Computed values

As6Rh7Y4 (Im-3m), temperature: 300 by self-consistent phonons (a learned potential corrected by r²SCAN, on DFT's structure as the potential relaxed it when warm) => minimum static SCPH frequency in the supercell at 300 K with a machine-learned potential corrected to r2SCAN 52 cm⁻¹, SCPH static frequency of the lowest cell-doubling phonon at 300 K with an r2SCAN-corrected MLIP 53 cm⁻¹, static-limit frequency of the softest q = 0 optical phonon at 300 K from SCPH with a machine-learned force field corrected to r²SCAN 67 cm⁻¹, lattice anharmonicity σ for thermal plus zero-point displacements at 300 K by SCPH with an r2SCAN-corrected machine-learning force field 0.20, volume at 300 K from SCPH with an r2SCAN-corrected machine-learned potential 17.38 A^3/atom, vibrational free energy at 300 K from SCPH with an r2SCAN-corrected potential -25.3 meV atom⁻¹